Computed values

oxygen vacancy with 2 incorporated hydrogen atoms near the interface of amorphous Al2O3 on amorphous InGa3Zn2O8, 0.4 Å into the amorphous Al2O3 from interface 2
functional: HISS
remark: one site in one model; one charge is only metastable; includes a wider rearrangement of the stack; the same calculation in HSE06 missed its lab check
transition level above valence band of amorphous InGa3Zn2O8 (+2/+1): 6.71 eV
transition level above valence band of amorphous InGa3Zn2O8 (+2/0): 4.13 eV

near-interfacial V_O in an amorphous HfO2/InGa3Zn2O8 bilayer, both layers amorphous, 5.0 Å into the amorphous InGa3Zn2O8 from interface 2, at a site bonded to 2 Ga + 1 In
functional: DFT-HSE06
remark: one site in one model; a metastable level; the glass itself may hold the carrier; includes a wider rearrangement of the stack; this method missed its lab check
transition level above valence band of amorphous InGa3Zn2O8 (+1/0): 1.96 eV
transition level below conduction band of amorphous InGa3Zn2O8 (+1/0): 0.90 eV
transition level above valence band of amorphous HfO2 (+1/0): 1.75 eV
transition level below conduction band of amorphous HfO2 (+1/0): 3.81 eV